First-principles data

formula & space group & case & theory & remark & result \\
\hline
RhPtPd4 & C2/m & (001) surface, 4.2 Å film & DFT-HSE06 & - & DOS near E_F (about ±0.2 eV) 1.030 states/eV per atom \\
WMo3Se2Te6 & Cm & neutral W-on-Mo antisite (site 2 of 3), 24-atom cell, from the pure elements & SevenNet-l3i5 (machine-learned potential) & doubtful: it includes the strain energy of another functional's geometry & formation energy 0.5 eV \\
Sc4As3Se & Cmmm & neutral As vacancy (site 1 of 2), 32-atom cell & SG4 & - & DOS near E_F (about ±0.4 eV) 0.338 states/eV per atom \\
Bi5SbS4Te5 & P3m1 & - & PET-OMat-S+D3(BJ) (machine-learned potential) & - & Voigt–Reuss–Hill shear modulus 18.13 GPa; aggregate Young's modulus Y (VRH) 47.02 GPa; C11 71.68 GPa; C12 27.83 GPa; C13 27.48 GPa; C33 46.32 GPa \\
WFe2Ni & I-4m2 & - & PBEsol+DMFT & - & maximum dynamically screened moment of a d shell in the paramagnetic state 1.132 μB; maximum equal-time d-shell moment 2.030 μB \\
Cs2AuBi & Cmcm & tellurium incorporated on the bismuth sublattice (Te_{Bi}), 1 in every 8 substituted & PET-OMat-S (machine-learned potential) & - & substitution energy E_sub -0.8 eV \\
L12 PtCu3 & - & - & rev-vdW-DF2 & - & DOS near E_F (about ±0.4 eV) 0.498 states/eV per atom \\
Ag13In3 & Amm2 & Hg substituting for In (next to 11 Ag and 1 In), 1 in 6 & DFT-HSE06 & - & substitution energy E_sub 0.2 eV \\
Hg2Zn2Se3Te & R3m & S substituting for Te, 1 in 4 & HSEsol & - & computed largest gap near E_F 0.237 eV; computed occupied-unoccupied gap 0.237 eV \\
Co2Pt3Ni4 & C2/m & - & DFT-PBEsol & - & E_f -0.1 eV/atom \\
HfPtSe2Te2 & Cm & nanosheet, 2-layer-thick film & r2SCAN+D3(BJ)-ATM & - & energy of cleavage 0.3 J m⁻² \\
Ca2Pt4CuGe3 & P-4m2 & - & DFT-HSE06 & - & DOS near E_F (about ±0.4 eV) 0.398 states/eV per atom \\
Ag2AlF5 & I4mm & - & rev-vdW-DF2 & - & computed energy band gap 1.2 eV \\
Pd4Au5 & I4/mmm & (110) surface, 12.0 Å film & DFT-HSE06 & doubtful: it includes the strain energy of another functional's geometry & surface energy per unit area 1.2 J m⁻² \\
Ag2GaGeTe4 & I-4 & iron incorporated on the gallium sublattice (Fe_{Ga}), 1 in every 4 substituted & DFT-r2SCAN & - & substitution energy E_sub 0.4 eV \\
Bi2Sb2S3Se3 & Pmc21 & - & HSE06+D3(BJ) & - & computed energy band gap 1.5 eV \\